Computed values

compound	functional	conduction band offset of YOBr with respect to MoS2 [eV]
YOBr on MoS2	r²SCAN+rVV10 with HSE06 band edges	2.02